First-principles data

Crystal  Case  Functional  Remark  Result
α-cristobalite SiO2(101) surface with 4.9 single silanol groups per nm²  band of the rock of CH3 bonded to Si (the highest in wavenumber of 3 such; 3 modes per cell) at the reacting site before the step O-SiMe3* + [AlMe2(OiPr)]2 → O-Al2Me3(OiPr)2* + SiMe4 (earlier: SiMe3(NMe2) binds at O-H and loses NMe2 as HNMe2), simulation cell of 1.6 nm²  rev-vdW-DF2  not checked against measurements  per-cell infrared absorption intensity for light polarized normal to the surface 20 km/mol
hydroxylated monoclinic HfO2(-111) with terminal and bridging OH densities of 2.3 and 2.3 nm⁻² respectively  band of the O-H stretch of hydrogen-bonded OH bonded to two Hf (2 modes per cell) at the reacting site before the step O-H* + Si(nPr)Cl3 → O-Si(nPr)Cl2* + HCl, simulation cell of 1.3 nm²  GGA-PBEsol  not checked against measurements; rough, from few k-points  infrared intensity per cell, sum of the two in-plane polarizations 5000 km/mol
clean (110) surface of molybdenum  band of the skeletal bend at CH bonded to two C and O (mixed with the rock of CH3 bonded to C; one mode per cell) at the reacting site after the step AlMe2(OiPr) → AlMe(OiPr)* + Me*, simulation cell of 1.1 nm²  rev-vdW-DF2  not checked against measurements; the product may have lower forms  per-cell infrared absorption intensity for light polarized normal to the surface 1.3 km/mol
(0001)-oriented β-Si3N4 with 6.0 NH2 and 6.0 NH surface species per nm²  band of the skeletal bend at CH bonded to two C and Hf (the lower in wavenumber of 2 such; 2 modes per cell) at the reacting site after the step N-H* + HfCp(NMe2)3 → N-Hf(C5H5)(NMe2)2* + HNMe2, simulation cell of 1.5 nm²  GGA-PBEsol  not checked against measurements; the product may have lower forms  per-cell infrared absorption intensity for light polarized normal to the surface 0.6 km/mol
H-terminated Si(110) (apart from the reaction site)  band of the antisymmetric Sn-Cl stretch of Cl bonded to Sn (2 modes per cell) at the reacting site after the step SnCl4(g) → SnCl3* + Cl* (at two bonded surface atoms (bare Si and bare Si)), simulation cell of 1.3 nm²  GGA-PBEsol  not checked against measurements; the product may have lower forms  per-cell infrared absorption intensity for light polarized normal to the surface 4.8 km/mol
hydroxylated (0001) surface of α-Al2O3 at a bridging OH coverage of 15.3 nm⁻²  band of the bend of OH bonded to two Al (mixed with the Mo-F stretch of F bonded to Mo; the 4th highest in wavenumber of 4 such; one mode per cell) at the reacting site after the step O-H* + MoF6 → O-MoF5* + HF, simulation cell of 1.4 nm²  r2SCAN+rVV10  not checked against measurements; the product may have lower forms; less sure, as it couples to atoms that were held  per-cell infrared absorption intensity for light polarized normal to the surface 0.2 km/mol
amorphous InGaZnO4 with 6.9 OH per nm²  band of the symmetric C-H stretch of CH3 bonded to Sn (2 modes per cell) at the reacting site after the step O-SnMe3* + H2O → O-SnMe2(OH)* + CH4 (earlier: SnMe4 binds at O-H and loses Me as CH4), 1.2 nm² cell  r2SCAN+rVV10  not checked against measurements; one small patch, and a learned potential made the glass; the product may have lower forms  per-cell infrared absorption intensity for light polarized normal to the surface 3.3 km/mol